Simulation summary

r2SCAN ΔSCF gives a Ga atom (neighbours O at 1.79, 1.83, 1.89 and 1.95 Å; nearest metal Zn at 2.82 Å; 3.06 Å from the defect) at an O vacancy (charge +2; the missing O was bonded to 1 In and 2 Ga; nearest metals In at 2.3 Å, Ga at 2.5 Å, Zn at 2.9 Å, Ga at 3.1 Å and Ga at 3.5 Å) in low-density non-crystalline InGaZnO₄ (mass density 5.53 g/cm³) (remark: not checked against measurements; a learned potential made the glass; without the cell's charged background, about 0.2 eV higher per unit of positive charge) a core-level Ga 2p binding-energy shift (relative to its element's mean in the defect-free film) of 0.44 eV.